{"formula": "low-density amorphous InGaZnO₄ (4.75 g/cm³)", "case": "O atom (bonded to 2 In and 1 Ga; 3.64 Å from the defect) at an O vacancy (charge +2; the missing O was bonded to 1 In and 1 Ga; nearest metals In at 2.4 Å, Ga at 2.5 Å, In at 3.0 Å, Ga at 3.3 Å and Zn at 3.3 Å)", "xc": "LAK on r2SCAN geometries", "remark": "such values missed their lab check; a learned potential made the glass; includes a lasting rearrangement of the glass", "NQCC C_Q for ¹⁷O [MHz]": 5.06}